{"compound": "RuZrSi", "space_group": "Pnma", "method": "DFT (r2SCAN)", "C44 [GPa]": 124, "C55 [GPa]": 104, "C66 [GPa]": 111}
{"compound": "Pb2Te3", "space_group": "C2/c", "method": "r2SCAN shifted to the HSE06 gap with spin–orbit coupling", "computed absorption threshold measured from the band-gap energy [eV]": 0.11, "direct-transition absorption onset at α = 10 × 10⁴ cm⁻¹ [eV]": 1.16, "direct contribution to the absorption coefficient at 589 nm [per μm]": 57, "ideal solar cell efficiency for a 0.5 μm thick absorber with direct absorption only [%]": 13.7}
{"compound": "Sn2ZrCl8", "space_group": "C2/m", "method": "r2SCAN+rVV10", "heat of formation [eV per atom]": -1.61}
{"compound": "Al2Pt7Ca3", "space_group": "R-3m", "method": "DFT (r2SCAN)", "closest Pt–Al contact distance [Å]": 2.49, "nearest-neighbour spacing d(Pt–Pt) [Å]": 2.73, "closest Ca–Pt contact distance [Å]": 3.17, "closest Ca–Al contact distance [Å]": 3.19}
{"compound": "C11H13CuN5O4", "space_group": "P-1", "method": "r2SCAN+rVV10", "Bader volume averaged over Cu sites [Å3]": 9.3, "Bader volume averaged over C sites [Å3]": 7.3, "Bader volume averaged over O sites [Å3]": 15.0, "Bader volume averaged over N sites [Å3]": 15.2, "Bader volume averaged over H sites [Å3]": 5.9}
{"compound": "Al3Fe4V2", "space_group": "P-3m1", "method": "DFT (r2SCAN)", "Bader volume averaged over V sites [Å3]": 10.6, "Bader volume averaged over Fe sites [Å3]": 16.2, "Bader volume averaged over Al sites [Å3]": 8.4}
{"compound": "PuNpRb2O6", "space_group": "Fm-3m", "method": "r2SCAN+U", "heat of formation [eV per atom]": -2.88}
{"compound": "NaGe", "space_group": "C2/c", "method": "r2SCAN shifted to the HSE06 gap", "long-wavelength limit of the optical refractive index n_∞": 3.28, "clamped-ion dielectric permittivity ε(∞)": 10.8, "refractive index at 589 nm": 4.49, "birefringence in the long-wavelength limit": 0.162, "589 nm birefringence": 0.929, "direct-transition absorption onset at α = 1 × 10⁴ cm⁻¹ [eV]": 1.42}